{"formula": "SrZn(AsO4)(OH)", "sg": "P212121", "xc": "r²SCAN shifted to the HSE06 gap", "onset of direct absorption at 1 per μm [eV]": 5.80, "calculated onset above band gap [eV]": 0.93, "onset of direct absorption at 10 per μm [eV]": 6.43, "direct absorption at 589 nm [per μm]": 0.00, "efficiency of an ideal solar cell 0.5 μm thick by direct absorption [%]": 0.0}
{"formula": "NaTiSe2", "sg": "R-3m", "xc": "r²SCAN", "shear modulus [GPa]": 33.8, "Young's modulus [GPa]": 83.2, "Poisson ratio": 0.23, "density [g/cm³]": 4.48, "hydrostatic bulk modulus [GPa]": 51.5, "universal anisotropy index": 0.49}
{"formula": "Ca2MgZn3Ge4", "sg": "P-4m2", "xc": "r²SCAN", "volume [Å³/atom]": 19.8}
{"formula": "AgPuO3", "sg": "Pnma", "xc": "r²SCAN+U", "magnetisation [T]": 0.50}
{"formula": "PaHSeCl", "sg": "R3m", "xc": "r²SCAN+rVV10", "mean Bader charge (Pa) [e]": 2.16, "mean Bader charge (H) [e]": -0.56, "mean Bader charge (Se) [e]": -0.92, "mean Bader charge (Cl) [e]": -0.68}
{"formula": "Ti2Ni2Ga", "sg": "P4/mbm", "xc": "r²SCAN", "calculated band gap [eV]": 0.00}
{"formula": "Y4Ir3Ga", "sg": "Pmm2", "xc": "r²SCAN", "interband ε2 (0.5 eV)": 56, "interband ε2 (0.75 eV)": 56, "interband ε2 (1 eV)": 40, "interband ε2 (1.25 eV)": 38, "interband ε2 (1.5 eV)": 32, "interband ε2 (2 eV)": 22}
{"formula": "Mo4Rh5Zn", "sg": "P4/mmm", "xc": "r²SCAN", "resistivity times mean free path along worst axis [×10⁻¹⁶ Ω m²]": 13.6}
{"formula": "CaCuSn", "sg": "P-6m2", "xc": "r²SCAN", "states at the Fermi level per eV per atom of its element (Ca 3d)": 0.21, "states at the Fermi level per eV per atom of its element (Cu 3d)": 0.072, "states at the Fermi level per eV per atom of its element (Sn 5s)": 0.016, "states at the Fermi level per eV per atom of its element (Sn 5p)": 0.42}
{"formula": "Sr3Fe2O5Cl2", "sg": "I4/mmm", "xc": "r²SCAN+U", "elastic constant (C11) [GPa]": 160, "elastic constant (C12) [GPa]": 102, "elastic constant (C13) [GPa]": 41.5, "elastic constant (C33) [GPa]": 74.5, "elastic constant (C44) [GPa]": 43.0, "elastic constant (C66) [GPa]": 89.7}
{"formula": "La4YAu5", "sg": "P4/mmm", "xc": "r²SCAN", "electrons per atom (filled shells, La 5d)": 2.2, "band centre from the Fermi level (filled shells, La 5d) [eV]": -2.38, "electrons per atom (filled shells, La 4f)": 0.2, "band centre from the Fermi level (filled shells, La 4f) [eV]": -2.03, "electrons per atom (filled shells, Y 4d)": 2.1, "band centre from the Fermi level (filled shells, Y 4d) [eV]": -2.63}
{"formula": "BiSn5Se7", "sg": "Cmcm", "xc": "r²SCAN+rVV10", "states at Fermi level with spin-orbit coupling [per eV per atom]": 0.38}